First-principles data

* n = 2 Ruddlesden–Popper Ti₂Sr₃O₇, gap: HSE06, wavelength: 589, thickness: 500: r2SCAN with independent particles and HSE06's gap, at 589 nm refractive index n at 589 nm (below the direct band gap) 2.18, optical birefringence at λ = 589 nm (provided ħω is below the direct bandgap) 0.028